Calculated properties

* Y4BiSb3 [P63/mmc]: RPBE ΔE(*H) − ΔE(*CO) (GGA-RPBE) 0.75 eV